r2SCAN+SOC gives the (010) face of copper germanium telluride in Imm2 (18.8 Å film) a calculated E<sub>gap</sub> of 0.00 eV.
r2SCAN predicts that the (110) face of CrMoNbTa in F-43m (8.9 Å film) has a workfunction of 4.61 eV.
SOGGA gives ZnNbF6 in R-3 (remark: doubtful: the average over energy may be far from the value at the Fermi level itself, and can even change the other way) a mean density of states in a window of roughly ±0.4 eV centred on E<sub>F</sub> of 0.979 states/eV per atom.
TM predicts that TlGeF<sub>2</sub>Br in P2<sub>1</sub>/m (remark: doubtful: it includes the strain energy of another functional's geometry) has a formation energy of -1.63 eV per atom.
r2SCAN predicts that the (10-10) face of AuNiBa<sub>6</sub> in P-31c (13.3 Å film) has a mean density of states in a window of roughly ±0.2 eV centred on E<sub>F</sub> of 0.874 states/eV per atom.
HSE06+D3(BJ) predicts that a neutral Te vacancy (V<sub>Te</sub>) (site 2 of 4) in InSbSTe<sub>2</sub> in P1 (30-atom cell) has a calculated widest gap in the density of states around E<sub>F</sub> of 0.756 eV and a calculated HOMO-LUMO energy gap ΔE<sub>HL</sub> of 0.756 eV.
HISS predicts that RuCo2Rh3Al6 in Pmm2 has a volume per atom of 12.3 Å3/atom.
HSE06+D3 gives a sheet of CuC4N2H4Cl2 in C2/m (3 layers) a total magnetic moment per atom of 0.08 μB per atom.
r2SCAN predicts that the (100) face of ZnAgPS<sub>4</sub> in I-4 (5.7 Å film) has a mean NN distance of 2.123 angstrom, a separation of the film's two opposite outermost atomic planes of 5.744 angstrom and a minimum interatomic distance of 1.970 angstrom.
PET-OMat-S (machine-learned potential) gives Co<sub>2</sub>IrSc<sub>4</sub> in R-3m a volume per atom of 17.7 Å3/atom.
SevenNet-0+D3(BJ) (machine-learned potential) predicts that Sn substituting for Pb (8-fold site) in PbZrO3 in Pbam (1 in 8) has a substitution energy E<sub>sub</sub> of -0.05 eV.
MACE-MPA-0 (machine-learned potential) gives a neutral B vacancy (site 3 of 3) in Ta3W3B4 in C2 (30-atom cell, from the pure elements) an E<sub>form</sub> of 2.29 eV.
optB86b-vdW predicts that a neutral interstitial Ne atom (Ne<sub>i</sub>) in GaRbSbH in P3m1 (36-atom cell) has a calculated widest gap in the density of states around E<sub>F</sub> of 0.623 eV and a calculated HOMO-LUMO energy gap ΔE<sub>HL</sub> of 0.623 eV.
SevenNet-l3i5 (machine-learned potential) gives a Ca substitutional on K (Ca<sub>K</sub>) (10-fold site) in PdK<sub>5</sub>O<sub>2</sub>Br in P4/mmm (1 in 20) a substitution energy E<sub>sub</sub> of -0.43 eV.
r2SCAN predicts that the (110) surface of Heusler ScPd2Al in Fm-3m (4.5 Å film) has a surface energy γ of 1.30 J m-2.
PET-OMat-S (machine-learned potential) predicts that a neutral Ni vacancy (V<sub>Ni</sub>) (site 5 of 6) in Ni<sub>6</sub>Pt<sub>2</sub>Ge<sub>3</sub>Si<sub>5</sub> in Pm (32-atom cell, from the pure elements) has an E<sub>form</sub> of 1.61 eV.
HSEsol predicts that a thin (11-20)-oriented layer of SnIn<sub>2</sub>SrO<sub>6</sub> (about 11 Å thick (on the ordered crystal's own axes)) has a calculated E<sub>g</sub> (direct) of 3.238 eV.
HSE06 predicts that NiMgF<sub>5</sub> in C2/c (remark: not the ground state) has a calculated HOMO-LUMO energy gap ΔE<sub>HL</sub> of 2.634 eV and a largest on-site spin moment of 0.895 μ_B.
r2SCAN-L gives Ag substituting for Mg in BaCa4Mg in P4/mmm (1 in 4) (remark: doubtful: it includes the strain energy of another functional's geometry) a substitution energy E<sub>sub</sub> of -0.25 eV.
r2SCAN+SOC predicts that the (0001) face of Ag<sub>3</sub>Mg in P6<sub>3</sub>/mmc (9.5 Å film) (remark: doubtful: it includes the strain energy of another functional's geometry) has a surface energy γ of 0.91 J m-2.
optB88-vdW predicts that the (110) face of Zn<sub>4</sub>AgBa<sub>5</sub> in P4/mmm (11.3 Å film) has a mean density of states in a window of roughly ±0.2 eV centred on E<sub>F</sub> of 0.847 states/eV per atom.
HSE12s gives the (110) surface of Sc2HfGa in P4/mmm (4.5 Å film) a workfunction of 3.65 eV.
HSE06 predicts that In<sub>4</sub>Al<sub>2</sub>PAs<sub>5</sub> in P1 has a formation energy of -0.45 eV per atom.
r2SCAN gives N substituting for O (next to 2 Ti and 1 V) in WTi2VO8 in Cmmm (1 in 16) (remark: not the ground state) a mean density of states in a window of roughly ±0.4 eV centred on E<sub>F</sub> of 0.265 states/eV per atom, a spin polarization around the Fermi energy of 54.57 %, a total spin magnetic moment of the cell of 5 μ_B and a largest on-site spin moment of 1.784 μ_B.